{"formula": "F⁻-assisted Ge–Si hydrolysis step in the aqueous etching of SiGe (modeled by the Ge(SiH3)(OH)2-SiH3 cluster)", "case": "associative pathway, 3 additional explicit waters, etchant concentration 1 mol/L", "xc": "r2SCAN-D4/SMD//B3LYP-D4", "remark": "this method missed its lab check; the change with temperature is unreliable; ωB97M-V's barriers for Ge and SiGe are far above those from measured etch rates", "decadic logarithm of the Eyring–Polanyi rate per bond in s⁻¹ at 80 °C with etchant at 1 mol dm⁻³": -7.4}
{"formula": "Pd", "sg": "Fm-3m, cubic", "case": "O trapped at a vacancy", "xc": "r2SCAN+rVV10 on rescaled r2SCAN geometries", "remark": "not checked against measurements; run without spin, though r2SCAN would give the crystal moments", "log₁₀ c_v for 50% O trapping at 100 °C (c_v in vacancies per host atom)": -12.5, "log₁₀ c_v for 50% O trapping at 400 °C (c_v in vacancies per host atom)": -7.3, "log₁₀ c_v for 50% O trapping at 800 °C (c_v in vacancies per host atom)": -4.9}
{"formula": "gas-phase ion-pair formation e⁻ + MoCp2 → MoCp⁺ + Cp⁻ + e⁻", "xc": "ωB97M-V//ωB97X-D3(BJ)", "remark": "not checked against measurements", "minimum energy thermochemically required for the reaction at 0 K [eV]": 9.40}
{"formula": "anatase TiO2", "sg": "I4_1/amd, tetragonal", "case": "substitutional Fe impurity at the Ti site (FeTi), charge +2, spin 2, about Cs symmetry, nucleus: O with 1 Fe at 1.84 Å and 2 Ti at 1.98 Å, 1.84 Å from the atom with the most spin", "xc": "r2SCAN on HSE06 geometries", "remark": "a lower, rearranged state exists; in a test radical the isotropic part was over 25% off the all-electron value", "Fermi contact hyperfine coupling a_iso of ¹⁷O [MHz]": -3.26, "axial component of the ¹⁷O hyperfine tensor, (A∥ − A_iso)/2 [MHz]": -4.79}